Computed values

With r²SCAN and r²SCAN+rVV10, we obtain for Sr4SbAsO (#107) (remark: signs depend on the cell's orientation) an electrons' part of the Pockels coefficient (r13) of 0.41 pm/V, an electrons' part of the Pockels coefficient (r33) of -0.56 pm/V and an electrons' part of the Pockels coefficient (r51) of 0.43 pm/V.